Simulation summary

Compound, Case, Functional, Remark, Result
"W native oxide, modeled as a-WO3 with 4.1 OH/nm²", "reaction O-[C6H11]* + Ru(EtCp)2 → O-Ru(EtCp)* + [C6H11]EtCp (Ru(EtCp)2 = bis(ethylcyclopentadienyl)ruthenium) at a full inhibitor layer of 3-hexyne (bound by hexyne + H* → C6H11*; 2.7 per nm²), 1.46 nm² surface unit cell, gas-phase pressure of 10 Pa", transition-state theory on r2SCAN+rVV10, "not checked against measurements; a surface atom is drawn up, over an unknown barrier; from a constrained structure, not a true saddle; one patch of a glass that a learned potential made; with estimated vibrations", log10(A / s⁻¹) for the reaction from the adsorbed state at 250 °C 13.2
"hydroxylated monoclinic ZrO2(-111), with 4.5 bridging OH per nm²", "reaction O-[C5H13O2Si]* + MoCl5 → O-MoCl4* + [C5H13O2Si]Cl* at a full inhibitor layer of trimethoxy(propyl)silane (bound by Si(nPr)(OMe)3 + H* → SiC5H13O2* + CH4O; 2.3 per nm²), less one molecule per cell,, 1.33 nm² cell, gas at 10 Pa", transition-state theory on r2SCAN+rVV10, not checked against measurements; an unconfirmed saddle; other bonds change too; with estimated vibrations, log10(A / s⁻¹) for the reaction from the adsorbed state at 400 °C 13.2; log10[k(400 °C)/s⁻¹] for the adsorbed precursor state reacting 6.5
bare W(110), "reaction [C4H9S]* + Ta(NtBu)(NMe2)3 → NMe2* + [C4H9S]Ta(NtBu)(NMe2)2 (Ta(NtBu)(NMe2)3 = (tert-butylimido)tris(dimethylamido)tantalum) at a full inhibitor layer of butanethiol (bound by BuSH → C4H9S* + ½ H2; 6.1 per nm²), 1.48 nm² cell, gas at 10 Pa", transition-state theory on r2SCAN+rVV10, "not checked against measurements; an inhibitor lifts off the surface, over an unknown barrier; from a constrained structure, not a true saddle; with estimated vibrations", log10(A / s⁻¹) for the reaction from the adsorbed state at 250 °C 9.1; log10[k(250 °C)/s⁻¹] for the adsorbed precursor state reacting -81.6
bare TiN(100) surface, "reaction [C6H5N]H* + Y(MeCp)3 → [C6H5N]Y(MeCp)2* + MeCpH (Y(MeCp)3 = tris(methylcyclopentadienyl)yttrium) at a full inhibitor layer of aniline (bound by aniline → C6H6N* + ½ H2; 4.5 per nm²), 1.78 nm² surface unit cell, gas-phase pressure of 10 Pa", transition-state theory on r2SCAN+rVV10, "not checked against measurements; from a constrained structure, not a true saddle; with estimated vibrations", log10(A / s⁻¹) for the reaction from the adsorbed state at 250 °C 13.3; log10[k(250 °C)/s⁻¹] for the adsorbed precursor state reacting -37.3
bare c-TaN(100) (distorted), "reaction Hf(NMe2)4 → Hf(NMe2)3* + NMe2* (Hf(NMe2)4 = tetrakis(dimethylamido)hafnium), 1.54 nm² surface unit cell, gas-phase pressure of 10 Pa", transition-state theory on r2SCAN+rVV10, this method missed its lab check on sticking probabilities; a structure isn't fully relaxed; includes a rearrangement of the surface; the ideal slab's distortion is peculiar to this cell; with estimated vibrations, log10(A / s⁻¹) for the reaction from the adsorbed state at 250 °C 13.1; log10[k(250 °C)/s⁻¹] for the adsorbed precursor state reacting 3.4
"wurtzite CoO(0001) with 5.7 bridging OH per nm² (a model of cobalt's native oxide), carrying the product of Ru(dmbd)(CO)3 → Ru(dmbd)(CO)2* + CO", "reaction Ru(dmbd)(CO)2* + H2 → Ru(dmbd)(CO)(H2)* + CO, 1.40 nm² surface unit cell, gas-phase pressure of 10 Pa", transition-state theory on r2SCAN+rVV10, not checked against measurements; a higher saddle may lie on the way; a lower path may exist; other bonds change too; the ligand could probably leave far faster unaided; with estimated vibrations, log10(A / s⁻¹) for the reaction from the adsorbed state at 250 °C 13.2; log10[k(250 °C)/s⁻¹] for the adsorbed precursor state reacting -0.5
"unpassivated (010)-oriented NiSi (Pnma axes, with b the smallest lattice constant)", "reaction MoO2Cl2 → MoOCl2* + O* at a full inhibitor layer of butanethiol (bound by BuSH → C4H9S* + H*; 4.4 per nm²), less one molecule per cell,, 1.13 nm² surface unit cell, gas-phase pressure of 10 Pa", transition-state theory on r2SCAN+rVV10, "not checked against measurements; from a constrained structure, not a true saddle; the rate leaves out the wait in a deeper state, so may be far too fast; the reference layer relaxed to a lower form; the slab has a lower form; the top may be a constrained point on the way into the layer; with estimated vibrations", log10(A / s⁻¹) for the reaction from the adsorbed state at 400 °C 12.2; log10[k(400 °C)/s⁻¹] for the adsorbed precursor state reacting 9.7
clean copper (110) surface, "reaction Hf(NMe2)4 → Hf(NMe2)3* + NMe2* (Hf(NMe2)4 = tetrakis(dimethylamido)hafnium) at a full inhibitor layer of aniline (bound by aniline → C6H6N* + ½ H2; 3.7 per nm²), 1.08 nm² surface unit cell, gas-phase pressure of 10 Pa", transition-state theory on r2SCAN+rVV10, not checked against measurements; an unconfirmed saddle; with estimated vibrations, log10(A / s⁻¹) for the reaction from the adsorbed state at 250 °C 9.9; log10[k(250 °C)/s⁻¹] for the adsorbed precursor state reacting -12.6